Computed values

We ran PBEsol+DMFT on VTe2 (P-6m2) (in the MoTe2 lattice) and found that its maximum long-time d-shell magnetic moment in the paramagnetic phase is 0.778 μB, its largest instantaneous d-electron local moment is 2.005 μB and its ratio of the quasiparticle effective mass to the band mass is 1.798.

When Bi2Ca2Ba (P-3m1) is calculated with PET-OMAD-S (machine-learned potential) (remark: without LO-TO splitting), the highest optical phonon frequency at Γ is 169 cm-1.

When HfSiO4 (I41/amd) (-1% biaxial strain in the (100) plane) is calculated with r²SCAN, the elastic strain energy is 3.969 meV/atom and the average in-plane stress (tensile positive) is -6.016 GPa.

We ran PBEsol+D3 on LaCaNaBr6 (P3) ((11-20) plane strained biaxially by -2.25%, remaining dimensions unchanged) and found that its calculated Eg^dir is 3.260 eV.

When Cu3LiNi8 (P-3m1) is calculated with PBEsol+DMFT, the maximum long-time d-shell magnetic moment in the paramagnetic phase is 0.299 μB, the largest instantaneous d-electron local moment is 1.022 μB and the ratio of the quasiparticle effective mass to the band mass is 2.206.

When Sr2ScSbO6 (R-3) is calculated with r²SCAN, the E_form is -2.97 eV per atom.

We ran r2SCAN+D3(BJ) on Ga3InTe3S (P3m1) (ε_biax = +1% in the (0001) plane) (remark: without LO-TO splitting) and found that its highest optical phonon frequency at Γ is 288 cm-1.

We ran PBEsol on Cd2KRbSb2 (P-3m1) and found that its E_form is -0.36 eV per atom.

When SnCdAg2S4 (Pm) is calculated with GAM, the volume is 27.0 A^3/atom.

When Bi2Sn3As6 (R3m) is calculated with HSE06, the E_form is 0.01 eV per atom.

When Rb2K2SSe (P4mm) is calculated with HSE06, the calculated band gap is 2.65 eV.

We ran LDA on NaLiCuPS4 (I-4) and found that its conduction-band effective mass is 1.26 m_0.

We ran PBE0 on AlInWO6 (P312) (-1% biaxial strain in the (10-10) plane) and found that its calculated band gap is 4.45 eV.

We ran MACE-MPA-0 (machine-learned potential) on AgAu3Sn (Cm) and found that its B0 is 93 GPa.

When Ag2CaSrCl6 (R3) is calculated with PBEsol, the calculated Eg^dir is 2.362 eV.

We ran WC on FeLiBr4 (Cmmm) and found that its magnetic moment per atom is 0.00 Bohr magnetons per atom.

We ran r²SCAN on ZnNiPtAl (I-4m2) and found that its electrical resistivity at 300 K is 5.2 μΩ cm.

We ran optB88-vdW on Al3CuRu2 (P3m1) and found that its volume is 14.5 A^3/atom.

When SnInIr2 (P4/mmm) is calculated with PBEsol, the volume is 16.7 A^3/atom.

When Ag2In2AuSb (R-3m) is calculated with r²SCAN, the calculated band gap is 0.00 eV.

We ran LDA on Hf2ZrTi3N6 (C2/m) and found that its electronic density of states near the Fermi level (within about 0.4 eV) is 0.373 states/eV per atom.

When Hg3BeSe2Te2 (Pmm2) is calculated with PBEsol, the B0 is 51 GPa.

When Al3CuZn2 (P-3m1) is calculated with PBEsol, the crystal density is 5.197 g/cm³, the ⟨dNN⟩ is 2.640 Å, the lattice parameter a is 4.362 Å, the unit-cell edge length c is 5.337 Å and the average distance from the Zn site to its 8 nearest neighbors is 2.679 Å.

We ran PET-OMat-S (machine-learned potential) on VSrAsO6 (P312) and found that its elastic stiffness c44 is 46.69 GPa, its Voigt-Reuss-Hill Poisson ratio ν_VRH is 0.283, its longitudinal sound velocity vl (polycrystalline) is 6.411 km/s, its shear sound speed (polycrystalline) is 3.528 km/s and its elastic-constant Debye temperature TD is 495.2 K.